the gas-phase reaction GeH3(NH2) → GeH2(NH2) + H was studied in ωB97M-V//PBE0-D3(BJ), where its enthalpy of bond dissociation at 298 K equals 335.3 kJ mol⁻¹, its free energy change ΔG for the reaction at 298 K, 1 bar equals 301 kJ mol⁻¹, its free energy change ΔG for the reaction at 500 K, 1 bar equals 277 kJ mol⁻¹ and its free energy change ΔG for the reaction at 700 K, 1 bar equals 253 kJ mol⁻¹.
Within ωB97M-V//PBE0-D3(BJ), the gas-phase reaction ReCp(CO)2(CNMe) → ReCp(CO)(CNMe) + CO (CNMe: methyl isocyanide) (remark: not checked against measurements; a ground state's spin is unsure) is found to have an enthalpy of bond dissociation at 298 K of 283.5 kJ mol⁻¹, a free energy change ΔG for the reaction at 298 K, 1 bar of 238 kJ mol⁻¹, a free energy change ΔG for the reaction at 500 K, 1 bar of 206 kJ mol⁻¹ and a free energy change ΔG for the reaction at 700 K, 1 bar of 174 kJ mol⁻¹.
the gas-phase reaction Ge(NMe2)3(OH) → Ge(NMe2)3 + OH was studied in CCSD(T)//PBE0-D3(BJ) (remark: not checked against measurements), where its enthalpy of bond dissociation at 298 K equals 435.3 kJ mol⁻¹.
the gas-phase reaction Cu(nacnac)(OH2) → Cu(nacnac) + H2O (nacnac: N,N'-dimethyl-2,4-pentanediiminato) was studied in ωB97M(2)//PBE0-D3(BJ) (remark: this method missed its lab check), where its enthalpy of bond dissociation at 298 K equals 27.5 kJ mol⁻¹.
the gas-phase reaction Mg(thd)2 → Mg(thd) + thd (thd: 2,2,6,6-tetramethyl-3,5-heptanedionato) was studied in r²SCAN-D4//PBE0-D3(BJ) (remark: not checked against measurements), where its enthalpy of bond dissociation at 298 K equals 521.4 kJ mol⁻¹.
Within r²SCAN-D4//PBE0-D3(BJ), the gas-phase reaction GaMe2(NH2) → GaMe(NH2) + Me (remark: not checked against measurements) is found to have an enthalpy of bond dissociation at 298 K of 297.0 kJ mol⁻¹.
the gas-phase reaction GaMe2(OEt) → GaMe(OEt) + Me was studied in PBE0-D3(BJ) (remark: not checked against measurements), where its enthalpy of bond dissociation at 298 K equals 303.6 kJ mol⁻¹ and its entropy change of the reaction at 298 K and 1 bar equals 162 J/(mol K).
Within r²SCAN-D4//PBE0-D3(BJ), the gas-phase reaction WCl5(OiPr) → WCl4(OiPr) + Cl is found to have an enthalpy of bond dissociation at 298 K of 256.3 kJ mol⁻¹.
the gas-phase reaction AlH3(NCMe) → AlH3 + MeCN (NCMe: acetonitrile) was studied in r²SCAN-D4//PBE0-D3(BJ) (remark: this method missed its lab check), where its enthalpy of bond dissociation at 298 K equals 95.6 kJ mol⁻¹.
Within ωB97M-V//PBE0-D3(BJ), the gas-phase reaction ReCp(C2H4)(CO)2 → ReCp(CO)2 + C2H4 (remark: not checked against measurements) is found to have an enthalpy of bond dissociation at 298 K of 218.3 kJ mol⁻¹, a free energy change ΔG for the reaction at 298 K, 1 bar of 168 kJ mol⁻¹, a free energy change ΔG for the reaction at 500 K, 1 bar of 133 kJ mol⁻¹ and a free energy change ΔG for the reaction at 700 K, 1 bar of 100 kJ mol⁻¹.
the gas-phase reaction InMe2(dmp) → InMe2 + dmp (dmp: 3-dimethylaminopropyl) was studied in ωB97M-V//PBE0-D3(BJ) (remark: not checked against measurements), where its enthalpy of bond dissociation at 298 K equals 322.8 kJ mol⁻¹, its free energy change ΔG for the reaction at 298 K, 1 bar equals 257 kJ mol⁻¹, its free energy change ΔG for the reaction at 500 K, 1 bar equals 212 kJ mol⁻¹ and its free energy change ΔG for the reaction at 700 K, 1 bar equals 168 kJ mol⁻¹.
the gas-phase reaction BiH2(OH) → BiH2 + OH was studied in PBE0-D3(BJ) (remark: not checked against measurements), where its enthalpy of bond dissociation at 298 K equals 272.1 kJ mol⁻¹ and its entropy change of the reaction at 298 K and 1 bar equals 141 J/(mol K).
Within CCSD(T)//PBE0-D3(BJ), the gas-phase reaction Mo(CO)5(PMe3) → Mo(CO)5 + PMe3 is found to have an enthalpy of bond dissociation at 298 K of 197.9 kJ mol⁻¹.
Within CCSD(T)//PBE0-D3(BJ), the gas-phase reaction GaH2(hmds) → GaH2 + hmds (hmds: bis(trimethylsilyl)amido) (remark: not checked against measurements) is found to have an enthalpy of bond dissociation at 298 K of 416.5 kJ mol⁻¹.
Within ωB97M-V//PBE0-D3(BJ), the gas-phase reaction ZrCl3(OAc) → ZrCl3 + OAc (remark: not checked against measurements) is found to have an enthalpy of bond dissociation at 298 K of 519.7 kJ mol⁻¹, a free energy change ΔG for the reaction at 298 K, 1 bar of 468 kJ mol⁻¹, a free energy change ΔG for the reaction at 500 K, 1 bar of 432 kJ mol⁻¹ and a free energy change ΔG for the reaction at 700 K, 1 bar of 396 kJ mol⁻¹.
the gas-phase reaction TaF4I → TaF3I + F was studied in ωB97M-V//PBE0-D3(BJ), where its enthalpy of bond dissociation at 298 K equals 558.2 kJ mol⁻¹, its free energy change ΔG for the reaction at 298 K, 1 bar equals 513 kJ mol⁻¹, its free energy change ΔG for the reaction at 500 K, 1 bar equals 481 kJ mol⁻¹ and its free energy change ΔG for the reaction at 700 K, 1 bar equals 450 kJ mol⁻¹.
the gas-phase reaction W(CO)4 → W(CO)3 + CO was studied in PBE0-D3(BJ) (remark: this method missed its lab check), where its enthalpy of bond dissociation at 298 K equals 197.7 kJ mol⁻¹ and its entropy change of the reaction at 298 K and 1 bar equals 147 J/(mol K).
the gas-phase reaction Ru(C6H6)(chd) → Ru(C6H6) + chd (chd: 1,3-cyclohexadiene) was studied in r²SCAN-D4//PBE0-D3(BJ) (remark: not checked against measurements), where its enthalpy of bond dissociation at 298 K equals 357.1 kJ mol⁻¹.
the gas-phase reaction W(O)H4 → W(O)H3 + H was studied in ωB97M-V//PBE0-D3(BJ) (remark: not checked against measurements), where its enthalpy of bond dissociation at 298 K equals 263.5 kJ mol⁻¹, its free energy change ΔG for the reaction at 298 K, 1 bar equals 226 kJ mol⁻¹, its free energy change ΔG for the reaction at 500 K, 1 bar equals 201 kJ mol⁻¹ and its free energy change ΔG for the reaction at 700 K, 1 bar equals 174 kJ mol⁻¹.
the gas-phase reaction Nb(NH2)5 → Nb(NH2)4 + NH2 was studied in PBE0-D3(BJ) (remark: not checked against measurements), where its enthalpy of bond dissociation at 298 K equals 261.8 kJ mol⁻¹ and its entropy change of the reaction at 298 K and 1 bar equals 164 J/(mol K).
the gas-phase reaction Ti(tBu)(OMe)3 → Ti(OMe)3 + tBu was studied in PBE0-D3(BJ), where its enthalpy of bond dissociation at 298 K equals 189.7 kJ mol⁻¹ and its entropy change of the reaction at 298 K and 1 bar equals 230 J/(mol K).
Within CCSD(T)//PBE0-D3(BJ), the gas-phase reaction Hf(OEt)4 → Hf(OEt)3 + OEt (remark: not checked against measurements) is found to have an enthalpy of bond dissociation at 298 K of 499.3 kJ mol⁻¹.
Within ωB97M-V//PBE0-D3(BJ), the gas-phase reaction W(CF3)F5 → WF5 + CF3 is found to have an enthalpy of bond dissociation at 298 K of 163.8 kJ mol⁻¹, a free energy change ΔG for the reaction at 298 K, 1 bar of 104 kJ mol⁻¹, a free energy change ΔG for the reaction at 500 K, 1 bar of 63 kJ mol⁻¹ and a free energy change ΔG for the reaction at 700 K, 1 bar of 23 kJ mol⁻¹.
Within ωB97M-V//PBE0-D3(BJ), the gas-phase reaction GaBr3(AsH3) → GaBr3 + AsH3 (remark: this method missed its lab check) is found to have an enthalpy of bond dissociation at 298 K of 44.6 kJ mol⁻¹, a free energy change ΔG for the reaction at 298 K, 1 bar of 3 kJ mol⁻¹, a free energy change ΔG for the reaction at 500 K, 1 bar of -27 kJ mol⁻¹ and a free energy change ΔG for the reaction at 700 K, 1 bar of -57 kJ mol⁻¹.
the gas-phase reaction Ti(vinyl)4 → Ti(vinyl)3 + vinyl was studied in PBE0-D3(BJ) (remark: not checked against measurements), where its enthalpy of bond dissociation at 298 K equals 243.6 kJ mol⁻¹ and its entropy change of the reaction at 298 K and 1 bar equals 146 J/(mol K).
the gas-phase reaction In(OiPr)3 → In(OiPr)2 + OiPr was studied in ωB97M(2)//PBE0-D3(BJ) (remark: not checked against measurements), where its enthalpy of bond dissociation at 298 K equals 313.7 kJ mol⁻¹.
the gas-phase reaction SiMe3(nPr) → SiMe3 + nPr was studied in PBE0-D3(BJ), where its enthalpy of bond dissociation at 298 K equals 353.6 kJ mol⁻¹ and its entropy change of the reaction at 298 K and 1 bar equals 191 J/(mol K).
the gas-phase reaction MgCpEt → MgCp + Et was studied in PBE0-D3(BJ) (remark: not checked against measurements), where its enthalpy of bond dissociation at 298 K equals 224.6 kJ mol⁻¹ and its entropy change of the reaction at 298 K and 1 bar equals 158 J/(mol K).
Within PBE0-D3(BJ), the gas-phase reaction SbCl3(CO) → SbCl3 + CO (remark: not checked against measurements; a ligand is only loosely held) is found to have an enthalpy of bond dissociation at 298 K of 9.3 kJ mol⁻¹ and an entropy change of the reaction at 298 K and 1 bar of 107 J/(mol K).
Within PBE0-D3(BJ), the gas-phase reaction WCl2(OH)4 → WCl2(OH)3 + OH (remark: not checked against measurements) is found to have an enthalpy of bond dissociation at 298 K of 299.3 kJ mol⁻¹ and an entropy change of the reaction at 298 K and 1 bar of 163 J/(mol K).
the gas-phase reaction AsH2(OMe) → AsH2 + OMe was studied in r²SCAN-D4//PBE0-D3(BJ) (remark: not checked against measurements), where its enthalpy of bond dissociation at 298 K equals 254.2 kJ mol⁻¹.
Within PBE0-D3(BJ), the gas-phase reaction SnMe3(NSi2H6) → SnMe3 + NSi2H6 (NSi2H6: disilylamido) (remark: not checked against measurements) is found to have an enthalpy of bond dissociation at 298 K of 354.8 kJ mol⁻¹ and an entropy change of the reaction at 298 K and 1 bar of 187 J/(mol K).